DFT results

amorphous Ge3Te5Se2 | r2SCAN (remark: a learned potential made the glass) | total dielectric constant (electronic + ionic) 22.6
amorphous Ge3As2Sb2Te3 | r2SCAN (remark: a learned potential made the glass) | total dielectric constant (electronic + ionic) 32.9
amorphous Hf26.1Al7.5Zr5.9O30.2N30.2 | r2SCAN (remark: a learned potential made the glass) | total dielectric constant (electronic + ionic) 22.7